CdHg3Te4 in #215, temperature: 300
functional: PBEsol
PBEsol-BTE ratio of four-phonon to total scattering for heat-transporting modes at T = 300 K: 47.8 %
Λ_50 (PBEsol phonon BTE, 300 K): 47.4 nm

Ga4GeSb2Se in #121, temperature: 300
functional: PBEsol
PBEsol-BTE ratio of four-phonon to total scattering for heat-transporting modes at T = 300 K: 12.8 %
Λ_50 (PBEsol phonon BTE, 300 K): 107.7 nm

NdGaSb2 in I-42d, temperature: 300
functional: PBEsol
PBEsol-BTE ratio of four-phonon to total scattering for heat-transporting modes at T = 300 K: 9.9 %
Λ_50 (PBEsol phonon BTE, 300 K): 13.7 nm

Ga6Ba5O14 in #36, temperature: 300
functional: PBEsol
PBEsol-BTE ratio of four-phonon to total scattering for heat-transporting modes at T = 300 K: 5.0 %
Λ_50 (PBEsol phonon BTE, 300 K): 13.6 nm

inverse trirutile WCr2O6, temperature: 300
functional: PBEsol
PBEsol-BTE ratio of four-phonon to total scattering for heat-transporting modes at T = 300 K: 2.9 %
Λ_50 (PBEsol phonon BTE, 300 K): 133.8 nm

CrYB4 in #55, temperature: 300
functional: PBEsol
PBEsol-BTE ratio of four-phonon to total scattering for heat-transporting modes at T = 300 K: 1.1 %
Λ_50 (PBEsol phonon BTE, 300 K): 291.6 nm

TiFe2O5 in #63, temperature: 300, grain: 50
functional: PBEsol
PBEsol-BTE ratio of four-phonon to total scattering for heat-transporting modes at T = 300 K: 9.9 %
Λ_50 (PBEsol phonon BTE, 300 K): 58.1 nm

Ga2Sc4O in #227, temperature: 300, grain: 20
functional: PBEsol
PBEsol-BTE ratio of four-phonon to total scattering for heat-transporting modes at T = 300 K: 9.2 %
Λ_50 (PBEsol phonon BTE, 300 K): 16.2 nm

TiV2O4 in Fd-3m, temperature: 300
functional: PBEsol
PBEsol-BTE ratio of four-phonon to total scattering for heat-transporting modes at T = 300 K: 26.8 %
Λ_50 (PBEsol phonon BTE, 300 K): 13.0 nm

WCdN2 in #194, temperature: 300, grain: 50
functional: PBEsol
PBEsol-BTE ratio of four-phonon to total scattering for heat-transporting modes at T = 300 K: 9.3 %
Λ_50 (PBEsol phonon BTE, 300 K): 102.3 nm

Al2Ti3O in #213, temperature: 300
functional: PBEsol
PBEsol-BTE ratio of four-phonon to total scattering for heat-transporting modes at T = 300 K: 3.0 %
Λ_50 (PBEsol phonon BTE, 300 K): 56.9 nm

magnesiochromite (Cr2MgO4), temperature: 300
functional: PBEsol
PBEsol-BTE ratio of four-phonon to total scattering for heat-transporting modes at T = 300 K: 10.8 %
Λ_50 (PBEsol phonon BTE, 300 K): 158.4 nm